Calculations on PbBi$_{2}$TiO$_{6}$ [P2$_{1}$, no. 4] with DFT (r2SCAN) yield a magnetic moment per atom of 0.0 μB/atom.
With DFT (r2SCAN), we obtain for NiBN [R3m, no. 160] a magnetic moment per atom of 0.2 μB/atom.
Calculations on Ti$_{2}$AlSi [I4/mmm, no. 139] with DFT (PBE) yield a magnetic moment per atom of 0.0 μB/atom.
Calculations on AsCl$_{6}$ [C2/m, no. 12] with r²SCAN+D4 yield a magnetic moment per atom of 0.0 μB/atom.